Simulation summary

formula	symmetry	case	observed	theory	result
rhombohedral bismuth(III) selenide	R-3m, no. 166	biaxially strained by +2% in the (0001) plane	unstrained Bi2Se3 (R-3m): density 7.67 g/cm³; unstrained Bi2Se3 (Sb2Te3 type, R-3m): a = 4.14, c = 28.6 Å	PBE+D3(BJ)	lattice constant a 4.228 Å; lattice constant c 27.78 Å; density 7.585 g/cm³; mean distance to the nearest neighbour 2.922 Å; shortest distance from Bi to its first shell of neighbours 2.882 Å; longest distance from Bi to its first shell of neighbours 3.085 Å
V2TaTiC4	P2/c, no. 13	biaxially strained by -1.5% in the (100) plane	-	DFT-PBE	lattice constant a 5.276 Å; lattice constant b 5.982 Å; lattice constant c 5.174 Å; density 8.150 g/cm³; mean distance to the nearest neighbour 2.095 Å; shortest distance from V to its first shell of neighbours 2.070 Å